Computed values

When the band of the antisymmetric Ru-C stretch of CH bonded to two C and Ru (one mode per cell) at the reacting site before the step O-Ru(EtCp)* + N2H4 → O-Ru(NHNH2)* + EtCpH (earlier: Ru(EtCp)(dmpd) binds at O-H and loses dmpd as Hdmpd; dmpd = 2,4-dimethylpentadienyl) on OH-terminated α-cristobalite SiO2(101) with 4.9 single Si-OH groups per nm² (A_cell = 1.6 nm²) is calculated with r2SCAN+rVV10 (remark: less sure, as it couples to atoms that were held), the relative contribution of the named vibration to the band is 42 %. We ran r2SCAN+rVV10 on the band of the wag of CH2 bonded to C and N (mixed with the umbrella of CH3 bonded to C; 2 modes per cell) at the reacting site before the step O-SiH2(NEt2)* + H2O → O-SiH2(OH)* + HNEt2 (earlier: SiH2(NEt2)2 binds at O-H and loses NEt2 as HNEt2) on amorphous InGaZnO4 with 6.9 OH per nm² (1.2 nm² cell) (remark: one small patch, and a learned potential made the glass) and found that its relative contribution of the named vibration to the band is 63 %. When the band of the torsion of OH bonded to Hf (mixed with the motion of the slab's own bonds; one mode per cell) at the reacting site before the step O-H* + SiCl4 → O-SiCl3* + HCl on hydroxylated (-111)-oriented monoclinic HfO2 surface with 2.3 × 10¹⁴ terminal and 2.3 × 10¹⁴ bridging OH per cm² (A_cell = 1.3 nm²) is calculated with r2SCAN+rVV10 (remark: less sure, as it couples to atoms that were held), the relative contribution of the named vibration to the band is 63 %. When the band of the rock of CH3 bonded to Ga (mixed with the bend of SiH bonded to three Si; the 3rd highest in wavenumber of 3 such; one mode per cell) at the reacting site after the step Ga(CH3)3(g) → Ga(CH3)2* + CH3* (at two bonded surface atoms (bare Si and bare Si)) on (110)-oriented silicon with hydrogen surface termination outside the reaction site (A_cell = 1.3 nm²) is calculated with r2SCAN+rVV10 (remark: the product may have lower forms), the relative contribution of the named vibration to the band is 55 %.